Simulation summary

[r²SCAN] Mn₇O₁₂Y (space group Im-3, cubic), neutral Va_{Mn} center (4-fold site), simulation box of 40 atoms (remark: not the ground state): density of states within about 0.4 eV of the Fermi energy = 0.173 states/eV per atom, near-E_F spin polarization = 99.96 %, net spin magnetisation per cell = 49 μ_B, highest spin moment of any atom = 3.654 μ_B
[LDA] MnNa₂O₄Sn (space group P2/m, monoclinic), neutral Va_{O} center (next to 1 Mn, 3 Na and 2 Sn), simulation box of 32 atoms: density of states within about 0.4 eV of the Fermi energy = 0.187 states/eV per atom, near-E_F spin polarization = 72.64 %, net spin magnetisation per cell = 18.07 μ_B, highest spin moment of any atom = 4.656 μ_B
[MACE-MPA-0 (machine-learned potential)] Cd₃Mg₂S₅ (space group Imm2, orthorhombic), neutral Cd_{Mg} center, 30-atom supercell, referenced to the pure elements: energy of formation = 1.55 eV
[r²SCAN+D4] InGa4N5 (space group Imm2), neutral N vacancy (next to 2 Ga and 2 In), 30-atom cell, from the pure elements (remark: doubtful: it includes the strain energy of another functional's geometry): energy of formation = 2.82 eV